Relaxed structures from a DFT study of an ordered monolayer of the alcohol C10H5F17O (R-OH → RO* + ½ H2, R = 1H,1H,2H,2H-perfluorodecyl) on bare Mo(110)

They can include metastable forms, forms that only their symmetry keeps from distorting, and reference structures, such as a clean host or a free molecule. Many lattices were held, and may come from another functional. Learned potentials proposed many of the starting structures, and made any amorphous part.

A slab (10 C, 17 F, 4 H, 16 Mo and 1 O atoms), relaxed in rev-vdW-DF2 with the first 8 atoms held:
48
Lattice="-5.4456 0 0 -0.9076 -5.1342 0 0 0 42" pbc="T T F"
Mo -5.446 -3.851 1
Mo -2.723 -3.851 1
Mo -3.63 -1.284 1
Mo -0.908 -1.284 1
Mo -4.538 -2.567 3.223
Mo -1.815 -2.567 3.223
Mo -2.723 0 3.223
Mo 0 0 3.223
Mo -3.615 -1.281 5.432
Mo -5.445 -3.849 5.467
Mo -2.721 -3.845 5.474
Mo -0.889 -1.307 5.453
Mo -6.265 -5.133 7.63
Mo -1.902 -2.541 7.635
Mo -2.653 -0.083 7.576
Mo -4.519 -2.563 7.675
O -6.023 -3.432 9.056
C -0.728 -3.438 10.496
H -4.707 -5.035 10.553
H -1.665 -3.978 10.72
H -0.819 -2.395 10.839
C -4.974 -4.136 11.139
H -4.101 -3.463 11.169
C -5.337 -4.573 12.543
F -5.373 -0.455 12.479
F -2.706 -1.046 12.692
F -5.908 -3.522 13.224
C -4.127 -5.099 13.371
F -3.187 -4.105 13.384
F -4.46 -1.392 14.803
C -3.537 -0.386 14.847
F -1.774 -1.97 15.056
F -4.979 -4.439 15.484
F -2.291 -5.014 15.72
C -2.308 -0.884 15.685
F -3.592 -2.282 17.131
C -2.662 -1.283 17.166
F -0.915 -2.889 17.41
F -3.191 -0.192 17.789
C -1.446 -1.789 18.018
F -0.506 -0.799 18.064
F -2.738 -3.178 19.476
C -1.809 -2.179 19.492
F -5.507 -3.799 19.82
F -2.324 -1.09 20.132
C -0.613 -2.691 20.358
F -5.113 -1.736 20.487
F -1.085 -3.001 21.588

A slab (10 C, 17 F, 4 H, 16 Mo and 1 O atoms), relaxed in rev-vdW-DF2 with the first 8 atoms held:
48
Lattice="5.4456 0 0 -1.8152 5.1342 0 0 0 42" pbc="T T F"
Mo 0.908 1.284 1
Mo 3.63 1.284 1
Mo 0 3.851 1
Mo 2.723 3.851 1
Mo 0 0 3.223
Mo 2.723 0 3.223
Mo -0.908 2.567 3.223
Mo 1.815 2.567 3.223
Mo 3.648 1.271 5.418
Mo 0.917 1.272 5.479
Mo 2.736 3.847 5.477
Mo -0.002 3.853 5.46
Mo 1.9 2.506 7.556
Mo 5.342 0.072 7.668
Mo -0.843 2.537 7.668
Mo 0.949 5.082 7.666
O -0.594 4.268 9.056
C -0.489 4.271 10.499
H 3.438 2.727 10.565
H 1.454 0.18 10.826
H 0.415 3.693 10.757
C 3.716 3.637 11.127
H 2.865 4.338 11.101
F 2.253 1.685 12.616
F -0.485 2.235 12.583
C 4.014 3.248 12.56
F -0.908 4.33 13.235
C 2.781 2.727 13.343
F 1.86 3.736 13.377
F 3.576 0.95 14.702
C 3.063 2.21 14.804
F 0.799 1.558 15.019
F 3.97 3.03 15.408
C 1.798 2.163 15.716
F 1.442 3.453 15.985
F 1.407 0.152 16.965
C 1.998 1.374 17.083
F 3.33 1.193 17.317
F 0.112 2.493 18.023
C 1.384 2.102 18.325
F 2.144 3.206 18.594
F 0.319 0.292 19.461
C 1.313 1.214 19.615
F 2.5 0.56 19.79
F -0.081 2.788 20.776
C 1.017 2.012 20.927
F 2.064 2.791 21.27
F 0.791 1.13 21.927

A slab (10 C, 17 F, 4 H, 16 Mo and 1 O atoms), relaxed in rev-vdW-DF2 with the first 8 atoms held:
48
Lattice="-5.4456 0 0 -0.9076 -5.1342 0 0 0 42" pbc="T T F"
Mo -5.446 -3.851 1
Mo -2.723 -3.851 1
Mo -3.63 -1.284 1
Mo -0.908 -1.284 1
Mo -4.538 -2.567 3.223
Mo -1.815 -2.567 3.223
Mo -2.723 0 3.223
Mo 0 0 3.223
Mo -2.738 -3.853 5.431
Mo -5.465 -3.827 5.454
Mo -3.635 -1.289 5.474
Mo -0.907 -1.283 5.468
Mo -0.997 -5.129 7.644
Mo -3.699 -5.043 7.572
Mo -4.451 -2.596 7.636
Mo -1.832 -2.569 7.664
O -0.353 -1.697 9.051
C -0.504 -1.772 10.493
H -4.229 -3.082 10.59
H -1.309 -2.5 10.696
H -0.819 -0.779 10.854
C -4.649 -2.227 11.152
H -3.903 -1.416 11.166
F -5.845 -3.725 12.548
C -4.943 -2.67 12.571
F -3.172 -4.225 12.689
F -2.78 -2.128 13.339
F -5.531 -1.635 13.263
C -3.694 -3.147 13.366
F -4.871 -4.576 14.851
C -3.962 -3.557 14.857
F -2.172 -5.115 15.037
F -4.491 -2.476 15.498
C -2.706 -4.03 15.667
F -1.795 -3.013 15.672
F -3.038 -0.296 17.147
C -3.025 -4.421 17.158
F -0.346 -0.87 17.386
F -3.553 -3.331 17.784
C -1.789 -4.907 17.993
F -0.861 -3.905 18.018
F -2.143 -1.163 19.475
C -1.22 -0.158 19.475
F -4.916 -1.775 19.8
F -2.64 -4.202 20.114
C -5.458 -0.659 20.33
F -5.417 -4.837 20.43
F -0.467 -0.949 21.57

A slab (10 C, 17 F, 4 H, 20 Mo and 1 O atoms), relaxed in rev-vdW-DF2 with the first 10 atoms held:
52
Lattice="-6.3532 2.5671 0 -0.9076 -5.1342 0 0 0 42" pbc="T T F"
Mo -2.723 -3.851 1
Mo -6.353 -1.284 1
Mo -3.63 -1.284 1
Mo -0.908 -1.284 1
Mo -4.538 1.284 1
Mo -4.538 -2.567 3.223
Mo -1.815 -2.567 3.223
Mo -5.446 0 3.223
Mo -2.723 0 3.223
Mo 0 0 3.223
Mo -6.363 -1.287 5.434
Mo -0.902 -1.295 5.444
Mo -2.734 -3.846 5.457
Mo -3.644 -1.263 5.457
Mo -4.541 1.288 5.466
Mo -0.983 -5.069 7.583
Mo -4.614 -2.564 7.621
Mo -1.793 -2.539 7.58
Mo -2.674 -0.029 7.603
Mo -5.455 -0.007 7.673
O -3.915 0.897 9.073
H -3.421 -3.895 10.542
C -3.552 0.87 10.477
H -5.721 -2.513 10.724
H -3.568 -0.18 10.815
F -6.51 0.586 10.901
C -4.461 1.761 11.324
C -5.656 1.026 11.896
F -1.503 -4.709 12.202
H -4.789 -2.972 12.17
F -5.234 -0.105 12.579
F -2.239 -1.731 12.684
C -0.117 -0.661 12.896
C -1.322 -1.347 13.63
F -6.497 -2.784 13.842
F -2.634 0.605 13.988
F -0.865 -2.456 14.275
F -4.086 -1.678 14.67
C -2.056 -0.427 14.679
C -3.163 -1.155 15.527
F -1.14 0.083 15.547
F -4.423 0.849 15.897
F -2.58 -2.172 16.227
F -6.017 -1.335 16.457
C -3.9 -0.225 16.561
C -5.068 -0.917 17.343
F -2.984 0.219 17.471
F -6.346 1.075 17.797
F -4.579 -1.999 18.016
C -5.792 -0.005 18.391
F -6.776 -0.733 18.967
F -4.94 0.411 19.35

A slab (10 C, 17 F, 4 H, 20 Mo and 1 O atoms), relaxed in rev-vdW-DF2 with the first 10 atoms held:
52
Lattice="-6.3532 2.5671 0 -0.9076 -5.1342 0 0 0 42" pbc="T T F"
Mo -2.723 -3.851 1
Mo -6.353 -1.284 1
Mo -3.63 -1.284 1
Mo -0.908 -1.284 1
Mo -4.538 1.284 1
Mo -4.538 -2.567 3.223
Mo -1.815 -2.567 3.223
Mo -5.446 0 3.223
Mo -2.723 0 3.223
Mo 0 0 3.223
Mo -6.341 -1.277 5.429
Mo -4.537 1.295 5.446
Mo -2.712 -3.874 5.458
Mo -3.618 -1.287 5.459
Mo -0.907 -1.289 5.462
Mo -7.248 -2.562 7.65
Mo -4.559 -2.599 7.582
Mo -1.739 -2.572 7.62
Mo -5.369 -0.075 7.585
Mo -2.777 0.034 7.627
O -1.463 -0.89 9.048
H -3.156 -2.049 10.455
C -1.298 -0.914 10.489
H -0.387 -1.501 10.688
H -1.12 0.123 10.82
F -3.847 0.435 11.103
C -2.506 -1.545 11.196
H -2.171 -2.306 11.917
F -5.408 -1.643 11.875
C -3.319 -0.519 11.956
C -4.494 -1.149 12.772
F -2.499 0.159 12.842
F -5.71 0.882 13.078
F -3.981 -2.197 13.489
F -1.042 -3.754 13.625
C -5.23 -0.197 13.778
C -6.437 -0.858 14.545
F -4.324 0.238 14.695
F -1.253 -1.405 14.995
F -6 -1.998 15.152
F -2.834 -3.668 15.606
C -0.743 -2.501 15.635
C -1.891 -3.185 16.465
F -6.138 0.468 16.517
F -3.135 -1.167 16.827
F -1.354 -4.227 17.167
F -4.763 -3.287 17.484
C -2.6 -2.234 17.491
C -3.767 -2.889 18.304
F -1.68 -1.783 18.39
F -3.334 -3.949 19.02
F -4.256 -1.96 19.157

A slab (10 C, 17 F, 4 H, 20 Mo and 1 O atoms), relaxed in rev-vdW-DF2 with the first 10 atoms held:
52
Lattice="-6.3532 2.5671 0 -0.9076 -5.1342 0 0 0 42" pbc="T T F"
Mo -2.723 -3.851 1
Mo -6.353 -1.284 1
Mo -3.63 -1.284 1
Mo -0.908 -1.284 1
Mo -4.538 1.284 1
Mo -4.538 -2.567 3.223
Mo -1.815 -2.567 3.223
Mo -5.446 0 3.223
Mo -2.723 0 3.223
Mo 0 0 3.223
Mo -2.71 -3.846 5.433
Mo -0.911 -1.273 5.446
Mo -6.343 -1.287 5.458
Mo -3.629 -1.29 5.464
Mo -4.525 1.263 5.457
Mo -4.468 -2.573 7.62
Mo -1.739 -2.642 7.595
Mo -5.489 0.02 7.603
Mo -0.025 -0.033 7.585
Mo -2.709 -0.002 7.651
O -4.208 -0.885 9.064
C -4.494 -0.673 10.476
H -5.308 0.068 10.537
H -2.616 0.42 10.531
H -4.865 -1.624 10.893
F -1.957 -2.146 11.003
C -3.271 -0.144 11.225
F -0.351 -0.16 11.846
C -2.467 -1.23 11.908
H -3.598 0.558 12.006
C -1.275 -0.646 12.738
F -3.284 -1.947 12.765
F -6.432 -0.123 13.018
F -1.762 0.404 13.471
F -5.656 -3.18 13.613
C -0.557 -1.621 13.732
C -5.709 1.593 14.521
F -1.471 -2.067 14.636
F -4.523 -0.426 14.925
F -7.063 -2.421 15.157
F -3.858 -3.317 15.581
C -5.041 0.651 15.589
C -3.898 1.329 16.432
F -5.996 0.221 16.462
F -2.67 -0.7 16.786
F -5.345 -2.768 17.139
F -1.93 -3.719 17.445
C -3.193 0.371 17.454
C -2.925 -4.12 18.264
F -4.112 -0.072 18.358
F -3.351 -3.063 18.989
F -1.529 0.076 19.108

A slab (10 C, 17 F, 4 H, 24 Mo and 1 O atoms), relaxed in rev-vdW-DF2 with the first 12 atoms held:
56
Lattice="5.4456 0 0 -2.7228 7.7012 0 0 0 42" pbc="T T F"
Mo 0.908 1.284 1
Mo 3.63 1.284 1
Mo 0 3.851 1
Mo 2.723 3.851 1
Mo -0.908 6.418 1
Mo 1.815 6.418 1
Mo 0 0 3.223
Mo 2.723 0 3.223
Mo -0.908 2.567 3.223
Mo 1.815 2.567 3.223
Mo -1.815 5.134 3.223
Mo 0.908 5.134 3.223
Mo 0.911 1.264 5.448
Mo -0.895 6.421 5.432
Mo 3.625 1.283 5.459
Mo 0.01 3.848 5.476
Mo 2.726 3.851 5.47
Mo 1.819 6.409 5.47
Mo 0.039 0.011 7.58
Mo 2.728 0.01 7.607
Mo -0.858 2.5 7.581
Mo -1.769 5.076 7.647
Mo 0.801 5.176 7.641
Mo 1.876 2.579 7.652
O 2.123 4.27 9.063
C 2.192 4.103 10.502
H 3.278 5.985 10.509
H 2.911 3.287 10.687
F 0.655 6.596 10.761
H 1.198 3.777 10.854
C 2.671 5.375 11.207
F -0.077 0.597 11.528
C 1.539 6.215 11.757
H 3.322 5.106 12.053
F 2.717 1.014 12.353
C 2.049 7.507 12.474
F 0.797 5.475 12.661
F -0.745 2.794 12.919
C 3.696 0.652 13.238
F -2.441 7.119 13.38
C 4.25 1.963 13.912
F 2.21 3.187 13.915
F 0.428 7.57 14.211
F -1.073 4.827 14.615
F -0.15 1.631 14.722
C 3.192 2.756 14.767
F 1.765 5.305 15.448
C 3.774 4.005 15.526
F 2.647 1.922 15.696
F -1.555 6.943 16.237
C 2.709 4.841 16.317
F -0.734 3.574 16.42
C 3.278 6.085 17.081
F 2.108 4.042 17.244
F 2.239 6.724 17.667
F -1.292 5.71 18.038

A slab (10 C, 17 F, 4 H, 24 Mo and 1 O atoms), relaxed in rev-vdW-DF2 with the first 12 atoms held:
56
Lattice="-8.1684 0 0 -0.9076 -5.1342 0 0 0 42" pbc="T T F"
Mo -8.168 -3.851 1
Mo -5.446 -3.851 1
Mo -2.723 -3.851 1
Mo -6.353 -1.284 1
Mo -3.63 -1.284 1
Mo -0.908 -1.284 1
Mo -7.261 -2.567 3.223
Mo -4.538 -2.567 3.223
Mo -1.815 -2.567 3.223
Mo -5.446 0 3.223
Mo -2.723 0 3.223
Mo 0 0 3.223
Mo -5.433 -3.848 5.434
Mo -2.717 -3.847 5.437
Mo -8.159 -3.876 5.458
Mo -6.356 -1.289 5.468
Mo -3.632 -1.269 5.454
Mo -0.899 -1.287 5.469
Mo -0.962 -5.074 7.623
Mo -4.474 -2.656 7.576
Mo -1.793 -2.588 7.581
Mo -7.184 -2.549 7.631
Mo -2.748 -0.029 7.603
Mo -5.446 -0.001 7.651
O -6.913 -0.856 9.066
C -6.737 -0.894 10.505
H -8.505 -2.151 10.556
F -2.135 -4.745 10.661
H -5.866 -1.543 10.695
H -7.398 -5.007 10.843
C -7.965 -1.456 11.226
F -2.64 -1.804 11.642
C -0.747 -0.378 11.707
F -4.512 -4.43 12.029
H -7.642 -2.026 12.111
F -0.982 -4.639 12.548
C -1.964 -0.962 12.488
C -3.9 -5.066 13.075
F -4.836 -1.438 13.207
F -1.452 -1.701 13.521
F -6.61 -3.965 13.626
F -3.223 -4.144 13.82
C -4.109 -0.573 13.983
C -6.006 -4.669 14.632
F -6.942 -1.054 14.772
F -3.521 -1.272 14.993
F -8.717 -3.561 15.205
F -5.289 -3.806 15.407
C -6.214 -0.182 15.535
C -8.115 -4.292 16.184
F -0.962 -0.605 16.296
F -5.613 -0.875 16.544
C -1.089 -4.93 17.045
F -7.416 -3.45 17.002
F -1.853 -3.927 17.535
F -7.847 -0.503 18.079

A slab (10 C, 17 F, 4 H, 24 Mo and 1 O atoms), relaxed in rev-vdW-DF2 with the first 12 atoms held:
56
Lattice="5.4456 0 0 -2.7228 7.7012 0 0 0 42" pbc="T T F"
Mo 0.908 1.284 1
Mo 3.63 1.284 1
Mo 0 3.851 1
Mo 2.723 3.851 1
Mo -0.908 6.418 1
Mo 1.815 6.418 1
Mo 0 0 3.223
Mo 2.723 0 3.223
Mo -0.908 2.567 3.223
Mo 1.815 2.567 3.223
Mo -1.815 5.134 3.223
Mo 0.908 5.134 3.223
Mo -0.006 3.865 5.449
Mo -0.919 6.415 5.434
Mo 0.897 1.287 5.471
Mo 3.63 1.287 5.473
Mo 2.73 3.853 5.456
Mo 1.804 6.423 5.471
Mo 1.766 2.63 7.567
Mo 0.878 5.13 7.584
Mo 3.617 5.136 7.599
Mo -2.638 7.659 7.63
Mo 2.671 0.052 7.651
Mo 4.483 2.556 7.662
O 4.219 0.807 9.085
C 4.297 0.518 10.503
F -0.85 3.477 10.612
H 1.195 7.193 10.645
H -0.086 0.538 10.802
H 2.551 1.782 10.782
C 3.463 1.493 11.335
C 4.232 2.74 11.725
F 2.3 4.09 12.049
F -0.854 5.69 12.148
H 3.15 0.992 12.264
F -0.035 2.389 12.363
C 3.436 3.671 12.692
C -1.267 4.944 13.218
F 2.465 6.609 13.34
F 3.077 2.903 13.772
F -0.169 4.549 13.926
C 3.297 5.874 14.142
F -0.362 7.452 14.21
F 0.135 1.152 14.788
F 2.537 5.113 14.976
C -1.294 6.858 15.02
C 0.594 0.281 15.732
F -0.65 6.137 15.981
F 2.589 1.491 16.243
F 0.53 3.295 16.366
F 2.248 7.401 16.353
C 1.406 1.092 16.799
C 0.693 2.375 17.34
F 1.664 0.292 17.871
F -0.514 2.065 17.862
F 1.465 2.912 18.312
